Ta2TiC3 (tantalum titanium carbide) (I4/mmm), (001) surface, 13.2 Å film / PET-MAD-S 1.6 (machine-learned potential) / E_surf 1.26 J/m2
InAlAs2 (indium aluminum arsenide) (P3m1), (11-20) surface, 6.2 Å film / MACE-MPA-0+D3(BJ) (machine-learned potential) / E_surf 0.68 J/m2
Ga2NP (R3m), (11-20) surface, 5.3 Å film / vdW-DF-cx (remark: doubtful: it includes the strain energy of another functional's geometry) / E_surf 0.93 J/m2
SnGeO4 (Cmmm), (100) surface, 9.7 Å film / WC / E_surf 1.24 J/m2
zinc-blende indium monophosphide (F-43m), (110) surface, 10.4 Å film / PBE+D4 (remark: doubtful: it includes the strain energy of another functional's geometry) / E_surf 0.82 J/m2; vs experiment: surface energy 0.86 J/m² (single crystal, (110) face, indentation bend fracture)
PdNiSi2 (palladium nickel silicide) (Pmc2_1), (010) surface, 5.9 Å film / DFT-PBE / E_surf 1.68 J/m2
Hf4ZrC5 (hafnium zirconium carbide) (C2/m), (100) surface, 4.7 Å film / DFT-PBEsol / E_surf 4.35 J/m2
Nb2AlN3 (niobium aluminum nitride) (C2/m), (100) surface, 14.0 Å film / DFT-r2SCAN (remark: doubtful: it includes the strain energy of another functional's geometry) / E_surf 2.80 J/m2
Sn2SSe (R-3m), (11-20) surface, 6.2 Å film / optB86b-vdW (remark: doubtful: it includes the strain energy of another functional's geometry) / E_surf 0.64 J/m2
RbFe2As2 (rubidium iron arsenide) (I4/mmm), (101) surface, 10.7 Å film / CHGNet 0.3.0 (machine-learned potential) / E_surf 0.53 J/m2
anti-CdI2-type ditantalum carbide, (10-10) surface, 10.7 Å film / DFT-PBE (remark: doubtful: it includes the strain energy of another functional's geometry) / E_surf 3.72 J/m2
Mg4ZnO5 (magnesium zinc oxide) (Immm), (001) surface, 7.5 Å film / SevenNet-l3i5 (machine-learned potential) / E_surf 2.10 J/m2
In3P2As (P3m1), (11-20) surface, 4.2 Å film / DFT-r2SCAN / E_surf 0.54 J/m2
zinc tin trioxide (C2/m), (001) surface, 22.6 Å film / DFT-PBEsol / E_surf 0.92 J/m2
B20 CoSi (P213), (001) surface, 6.6 Å film / DFT-PBE (remark: doubtful: it includes the strain energy of another functional's geometry) / E_surf 1.86 J/m2
sodium bismuth disulfide (R-3m), (11-20) surface, 8.0 Å film / PET-OMat-S (machine-learned potential) / E_surf 0.34 J/m2